* monoclinic Pt2S2SeTe (Cm, no. 8), neutral S antisite on the Pt site (next to 3 S, 1 Se and 2 Te), 36-atom supercell: r2SCAN+D3(BJ) average nearest-neighbor outward relaxation at the defect site 0.062 Å, largest displacement magnitude among host-lattice atoms 0.162 Å
* monoclinic Ba2Cd2Sb3 (C2/m, no. 12), neutral Ba vacancy defect (6-fold site), 28-atom supercell: DFT-r2SCAN average nearest-neighbor outward relaxation at the defect site -0.022 Å, largest displacement magnitude among host-lattice atoms 0.158 Å